Computed values

Sn₃O₄ (tin oxide) [P2₁/c] by r²SCAN+rVV10 -> density 6.17 g/cm³, energy above competing phases 25 meV/atom, cohesive energy 4.76 eV/atom
Sr4GeP4 [P-43n] by r²SCAN -> density 3.69 g/cm³, energy above competing phases -35 meV/atom, cohesive energy 3.89 eV/atom
LaPtP (lanthanum platinum phosphide) [P-6m2] by r²SCAN -> density 9.52 g/cm³, energy above competing phases -85 meV/atom, cohesive energy 5.88 eV/atom, states at Fermi level 0.40 per eV per atom
SrZnMn(PO₄)₂ [P-1] by r²SCAN+U -> density 4.16 g/cm³, energy above competing phases 14 meV/atom
BaMn₃Co₈Ge₃As₂ [P4/mmm] by r²SCAN -> density 7.96 g/cm³, energy above competing phases 15 meV/atom, cohesive energy 4.30 eV/atom, states at Fermi level 0.42 per eV per atom
InAlAs2 [R3m] by r²SCAN+rVV10 -> density 4.79 g/cm³, energy above competing phases 25 meV/atom, cohesive energy 3.59 eV/atom
CaLaN [F-43m] by r²SCAN+rVV10 -> density 4.44 g/cm³, cohesive energy 4.69 eV/atom, states at Fermi level 0.429 per eV per atom
BiInO3 [R-3] by vdW-DF3-opt2 -> density 8.47 g/cm³, energy above competing phases 61 meV/atom